Calculated properties

DFT (r2SCAN) predicts that Cu diffusing by the vacancy mechanism in Au (gold) in Fm-3m (substitutional on the Au site, paired with V_Au) (remark: this method missed its lab check on differences between solutes) has a diffusion activation energy at the equilibrium vacancy concentration of 0.93 eV and a diffusion activation energy at constant vacancy concentration of 0.50 eV. HSE06 ΔSCF predicts that an Al atom (bonded to 5 O at 1.80 to 1.90 Å; 2.3 Å from the defect's centre; 0.8 Å into the amorphous Al2O3 from the interface) at an O vacancy (charge 0; at the interface) in a stack of interface model of orthorhombic Hf0.5Zr0.5O2(100) on a-Al2O3 (remark: atoms' shifts narrowly missed their lab check; one small model of the interface; the alloy is an ordered stand-in; the frozen core made Al's shifts 12% off in test molecules) has a ΔEB(Al 2p) referenced to the average line position inside the a-Al2O3 layer without the defect of -0.66 eV. rev-vdW-DF2 predicts that CHCHCCHCHCHC* → CCHCHCHC* + C2H2* on Rh(100) (remark: not checked against measurements) has a reaction energy E_rxn, non-interacting separate adsorbates of -0.16 eV. DLPNO-CCSD(T)/CBS//B3LYP-D4 plus ωB97M-V/SMD solvation gives the aqueous cleavage of the Si-Si bond of SiH2(SiH3)-SiH3 (a cluster model of silicon) by F⁻ (2 further explicit waters, etchant at 1 mol/L, associative path) (remark: this method missed its lab check) a G(reactant complex) − G(separated reactants) at 25 °C of 32.0 kJ/mol, a relative Gibbs energy of TS1 (Si-F formation, 25 °C, separated reactants taken as zero) of 56.2 kJ/mol, a G_rel of the 1st intermediate (adduct, T = 25 °C, referenced to separated reactants) of 47.6 kJ/mol, a G_rel of intermediate 2 after bond scission and attachment of a new group to the center (25 °C, reference: separated reactants) of 86.9 kJ/mol, a relative Gibbs energy of TS3 at 25 °C (Si-O bond formation and H transfer, separated reactants = 0) of 91.3 kJ/mol and a relative Gibbs energy of the post-reaction complex (25 °C, separated reactants as zero) of -32.0 kJ/mol. DFT (r2SCAN) predicts that an O atom (bonded to 2 In and 2 Ga; 3.71 Å from the defect) at an O vacancy holding one H (charge +1; as H on metal; the missing O was bonded to 1 In and 3 Ga; nearest metals Ga at 1.9 Å, Ga at 1.9 Å, Ga at 2.2 Å, In at 2.3 Å and Ga at 3.4 Å) in non-crystalline In-Ga oxide of metal composition In:Ga = 1:2 (remark: such values missed their lab check; a learned potential made the glass) has a C_Q (e²qQ/h) of ¹⁷O of -2.61 MHz and an EFG tensor asymmetry of 0.64. rev-vdW-DF2 predicts that the band of the O-H stretch of hydrogen-bonded OH bonded to two Hf (one mode per cell) at the reacting site before the step O-H* + MoO2Cl2 → O-MoO2Cl* + HCl on amorphous HfO2 with 6.7 OH/nm² (supercell cross-section 1.2 nm²) (remark: such values missed their lab check in r2SCAN+rVV10; one small patch, and a learned potential made the glass) has a harmonic frequency ω of 3329 cm^-1. TASK gives an Se atom substituting the N of an N dangling bond with two Si back-bonds near the interface of Si2N2O with Si(001) (in the amorphous Si2N2O, 0.4 Å away from interface 1) (remark: one site in one model; one charge is only metastable; a nearby site is lower; a lower state of another sort isn't counted; the same calculation in HSE06 missed its lab check) an energy of the +2/+1 charge transition level above the valence-band maximum of silicon of -0.35 eV and an energy of the +2/0 charge transition level above the valence-band maximum of silicon of -0.43 eV. optB88-vdW//rev-vdW-DF2 predicts that the reaction 4/5 Ti5Si3(s) + TiCl4(g) → 3/5 Ti5Si4(s) + 2 TiCl2(s) (remark: this method missed its lab check, putting depositions too far uphill) has a ΔE_elec of reaction of -1.72 eV, a ΔrG at 200 °C, pi = 1 bar for every gas of -0.50 eV, a ΔrG at 300 °C, pi = 1 bar for every gas of -0.27 eV and a ΔrG at 400 °C, pi = 1 bar for every gas of -0.03 eV. HSE06 on r2SCAN geometries predicts that a Zn atom (bonded to 4 O; 3.17 Å from the defect) at an O vacancy (charge +2; the missing O was bonded to 2 In and 2 Zn; nearest metals In at 2.2 Å, Zn at 2.5 Å, Zn at 2.5 Å, Zn at 2.9 Å and Zn at 3.2 Å) in amorphous InGaZnO_x (In/Ga/Zn molar ratio 5/1/6) (remark: such values missed their lab check; a learned potential made the glass; includes a lasting rearrangement of the glass) has a C_Q(⁶⁷Zn) of 23.1 MHz. DD-PBE0 on HSE06 geometries predicts that Pd incorporated on the Ga sublattice (Pd(Ga)) in wurtzite gallium nitride in P63mc (charge +1, spin 1, about C3v symmetry, nucleus: N with 1 Pd at 1.97 Å and 3 Ga at 2.00 Å, 1.97 Å from the atom with the most spin) has an isotropic ¹⁴N hfcc of 1.18 MHz, a nitrogen-14 anisotropic hyperfine parameter (A∥ − a)/2 of -1.72 MHz, a quadrupolar coupling constant CQ for nitrogen-14 of 4.19 MHz and an atomic spin population (Voronoi partitioning) of 0.016 electrons. ωB97M-V/SMD//B3LYP-D4 predicts that the second intermediate in the aqueous cleavage of the Si-As bond of SiH2(OH)-AsH2 (a cluster model of arsenic-doped silicon) by acid hydrolysis with H3O⁺ (3 further explicit waters, etchant at 1 mol/L, associative path; at this point: adduct) has a Si-As WBO (bond to leaving group) of 0.48, an IAO partial charge of the central Si of 1.22 e and an IAO charge q(As) of the leaving atom of 0.30 e. HSE06-D3(BJ) on r2SCAN+rVV10 geometries predicts that a bilayer of ZrSSe (S-Zr-Se from the bottom) on SnSe2 in AbC CbA stacking (sites lettered from the bottom, anions in capitals, strained to a common lattice) (remark: not checked against measurements) has a potential step ΔV (upper minus lower vacuum) of -118.1 mV. HSE06+D3(BJ)//r2SCAN+rVV10 predicts that an individual sodium atom on otherwise adsorbate-free silicon (100) with rows of buckled dimers forming a p(2×2) structure (remark: the same calculation in r2SCAN+rVV10 missed its lab check on metal adatoms; probably depends on the cell's size; D3's coefficients switch near this geometry) has a ΔE_ads from the free atom (negative = exothermic) of -2.271 eV. hybrid DFT (HSE06) gives Al(i) diffusion in cubic scandium oxide in Ia-3 (path: the lowest for long-range travel, charge +3) (remark: a rival form or path lies close; not checked against measurements) a lowest principal value of the elastic dipole difference, saddle point minus orientation-averaged ground state (positive = expansive) of -11.4 eV, an intermediate principal component of the activation elastic dipole, saddle point minus orientation-averaged ground state (positive if it expands the crystal) of 0.3 eV and a highest principal value of the activation elastic dipole tensor (saddle point minus orientation-averaged ground state, positive for expansion) of 3.0 eV. LAK on r2SCAN geometries gives an O atom (bonded to 2 In and 2 Zn; 3.87 Å from the defect) at interstitial H (charge -1; as H on metal; nearest metals In at 1.8 Å, In at 2.1 Å, Zn at 2.2 Å, Zn at 2.4 Å and Zn at 3.2 Å) in amorphous In-Ga-Zn oxide (In:Ga:Zn = 1:1:4) (remark: such values missed their lab check; a learned potential made the glass; usually not the lowest form at this charge) a C_Q (e²qQ/h) of ¹⁷O of 2.60 MHz. ωB97M-V/SMD//B3LYP-D4 gives the aqueous oxidation of the Si-Si bond of SiF3-SiF3 (a cluster model of silicon) by peracetic acid (extra explicit H2O: 3, etchant: 1 mol/L, reaction type: multistep oxidation) (remark: this method missed its lab check; no saddle was found, so a constrained structure stands in for it) an electronic energy of the fourth transition state relative to the separated reactants (Si-O breaks and H transfer) of -71.0 kJ/mol. PBEsol on HSE06 geometries gives a Be-vacancy complex (V(C)–Be(C)) in cubic diamond (carbon) (charge -2, spin 1, about C3v symmetry, nucleus: C with 4 C at 1.51 to 1.55 Å, 1.51 Å from the atom with the most spin, mean of 6 alike) a ¹³C Fermi contact term a of -4.76 MHz, a dipolar ¹³C hyperfine coupling constant T (A∥ = a_iso + 2T) of 1.00 MHz and an atomic spin population (Voronoi partitioning) of 0.008 electrons. harmonic transition-state theory on RPBE//rev-vdW-DF2 gives the reaction Ni(cyclo[C(CHCH3)CHCHCHCH])(EtCp)* → Ni(EtCp)* + cyclo[C(CHCH3)CHCHCHCH]* on Al-terminated NiAl(100) (remark: a bond is so stretched that an adsorbate may be little more than its pieces) a log10 k_fwd (s⁻¹) at 200 °C of 4.9, a log10 k_fwd (s⁻¹) at 300 °C of 6.2 and a log10 k_fwd (s⁻¹) at 400 °C of 7.0. r2SCAN+rVV10 gives an isolated Mn adatom on Ta(100) (remark: this method missed its lab check on metal adatoms; functionals disagree on its spin) a ΔE_ads from the free atom (negative = exothermic) of -3.351 eV. rev-vdW-DF2 gives the reaction Al(N(CH3)2)(EtCp)* → Al(N(CH3)2)* + (EtCp)* on Al-terminated Ni2Al3(10-11) an Al–C distance in the transition state, breaking bond of 2.68 Å, a magnitude of the imaginary frequency at the transition state in the rigid-slab approximation of 61 cm^-1, a q_Bader(ads) at the TS of -2.30 e and a change in forward activation energy on including zero-point energy of -0.01 eV. LAK on r2SCAN geometries predicts that an O atom (bonded to 1 In and 2 Ga; 1.87 Å from the defect) at interstitial H (charge -1; as a hydroxyl; nearest metals Ga at 2.3 Å, Ga at 2.6 Å, In at 2.7 Å, Ga at 2.8 Å and Ga at 3.1 Å) in non-crystalline In-Ga oxide of metal composition In:Ga = 1:5 (remark: such values missed their lab check; a learned potential made the glass; metals trap two of the electrons, and in HSE06 such forms are almost never as stable as charge +1) has a C_Q (e²qQ/h) of ¹⁷O of 3.39 MHz. HSE06 on r2SCAN geometries predicts that a Zn atom (bonded to 4 O; 3.85 Å from the defect) at an O vacancy with one H 3.9 Å away (charge -1; as H on metal; the missing O was bonded to 4 Zn; the metals nearest to the vacant site are Zn at 1.6 Å, Zn at 1.8 Å, Zn at 1.9 Å, Zn at 2.1 Å and Zn at 2.9 Å) in non-crystalline Ga-Zn oxide of metal composition Ga:Zn = 1:2 (remark: such values missed their lab check; a learned potential made the glass; it may ionize in a larger cell; metals trap two of the electrons, and in HSE06 such forms are almost never as stable as charge +1) has a C_Q(⁶⁷Zn) of 31.5 MHz. ωB97M-V//ωB97X-D3(BJ) predicts that the gas-phase ion-pair formation e⁻ + Cu(nacnac)(N2) → Cu(N2)⁻ + nacnac⁺ (rearranged) + e⁻ (nacnac: N,N'-dimethyl-2,4-pentanediiminato) (remark: not checked against measurements) has a 0 K thermochemical threshold energy of 7.23 eV. r2SCAN+rVV10 predicts that the reaction AsHC(CH3)3* → AsH* + H* + CH2C(CH3)2(g) (β-hydride elimination; the group's β H atom goes to a surface P atom that is bonded to its site) at two bonded surface atoms (In-AsHC(CH3)3 and P-H) on otherwise unpassivated InP(110) surface (periodic surface cell, 1.47 nm²) has a Bader charge of the reacting P atom at the transition state of -0.80 e, a Bader charge of the reacting As atom at the transition state of -0.23 e and a Bader charge of the reacting H atom at the transition state of 0.14 e. binary-encounter-Bethe (BEB) theory on G0W0 levels//ωB97X-D3(BJ) gives gaseous RuEt(CO)2 (name: dicarbonyl(ethyl)ruthenium) (remark: not checked against measurements) an electron-impact total ionization cross section (TICS) at 70 eV of 18.8 Å², an electron-impact total ionization cross section (TICS) at 100 eV of 18.6 Å², an electron-impact total ionization cross section (TICS) at 200 eV of 15.2 Å², an electron-impact total ionization cross section (TICS) at 500 eV of 9.13 Å² and an electron-impact total ionization cross section (TICS) at 1000 eV of 5.59 Å². hybrid DFT (HSE06) predicts that O vacancy with added H near the amorphous ZrO2/amorphous Al2O3 interface (in the amorphous ZrO2, 5.4 Å away from interface 1) (remark: one site in one model; a lower structure may be missing; the passivant doesn't stay bonded at the defect; includes a wider rearrangement of the stack; not checked against measurements) has a ΔE_pass relative to H2 molecules, EF at mid-gap of a-ZrO2 (negative = exothermic) of -0.59 eV. r2SCAN+rVV10 gives a ferroelectric Pca2_1 Hf0.5Zr0.5O2(001) film sandwiched between Ti-terminated TiN(111) electrodes under short-circuit conditions (8 cation planes thick, ordered alloy, rock-salt TiN strained to fit the film, abrupt single-domain model, polarization counted from cubic fluorite, polarized from bottom to top, with one added H atom between cation planes 4 and 5 from the bottom, one per 79 Å², neutral cell) (remark: not checked against measurements; the film became distorted at an interface) a d(H–O) from the added H to the nearest O, relaxed of 0.97 Å and a d(H–Hf) from the added H to the nearest Hf, relaxed of 2.40 Å. r2SCAN+rVV10 predicts that the band of the Si-O stretch of OH bonded to Si (mixed with the motion of the slab's own bonds; the lower in wavenumber of 2 such; one mode per cell) at the reacting site after the step O-Hf(C5H5)(NMe2)2* → O-HfH(C5H5)(NMe2)* + MeN=CH2 (earlier: HfCp(NMe2)3 binds at O-H and loses NMe2 as HNMe2) on hydroxylated α-cristobalite SiO2(101) (single silanols, 4.9 OH/nm²) (supercell cross-section 1.6 nm²) (remark: such values missed their lab check in r2SCAN+rVV10; the product may have lower forms) has a harmonic frequency ω of 914 cm^-1 and a harmonic frequency ω of the deuterated analog (D for H) of 920 cm^-1. r2SCAN ΔSCF on r2SCAN+rVV10 geometries predicts that a surface Zn atom (bonded to 4 O; 1.3 Å below the adsorbate-free surface's top heavy atom; one of 2 alike) beside the adsorbed product of the step O-SnMe3* + H2O → O-SnMe2(OH)* + CH4 (earlier: SnMe4 binds at O-H and loses Me as CH4) on hydroxylated wurtzite ZnO(0001) (5.6 bridging OH/nm²) (adsorption density 0.92 nm⁻²) (remark: its lab check passed, but had no case like this; the slab has an unscreened polarization field; the slab's own field lowers the top's lines by roughly 0.2 eV against the substrate's; its calibration, in a metal, may not carry over; the product may have lower forms) has a Zn 2p3/2 binding energy (referenced to the vacuum level of the adsorbate-free surface, calibrated to one measured line) of 1024.48 eV. PBEsol on rescaled r2SCAN geometries predicts that a suspended (001)-oriented film, 1.17 nm in thickness, of TaAs (tantalum arsenide) in I41md (asymmetric slab of 8 atomic layers, ordered H adlayer (8.4 atoms/nm²) on the Ta-terminated top surface) (remark: not checked against measurements) has an E_ads per H atom (vs. ½ H2, negative = exothermic, ZPE excluded) of -1.11 eV. DFT (r2SCAN) predicts that a C interstitial defect (C(i)) in WN (tungsten mononitride) in Pm-3m (energetically preferred site, C with 6 neighboring W) (remark: rough, from a coarse k-mesh) has a defect relaxation volume of 4.1 Å^3. r2SCAN on HSE06 geometries predicts that Be on Ga's site next to Cl on O's site in β-Ga2O3 in C2/m (charge +1, spin 1/2, on the Ga site with 4 O at a mean 1.84 Å and the O site with 3 Ga at a mean 1.91 Å, about C1 symmetry, nucleus: O with 1 Be at 1.68 Å and 2 Ga at 1.94 to 2.10 Å, with the most spin) has a ¹⁷O quadrupole coupling constant of -6.38 MHz and an atomic spin population (Voronoi partitioning) of 0.570 electrons.